formula & symmetry & system & method & remark & highest zone-center phonon [cm⁻¹] \\
\hline
Mn2AlB2 MAB phase & No. 65 & ε_biax = +3% in the (001) plane, all other strains zero & r2SCAN & without LO-TO splitting & 822 \\
Ba2MgIn3 & No. 8 & +0.75% isotropic strain within the (001) plane & PBEsol & without LO-TO splitting & 213 \\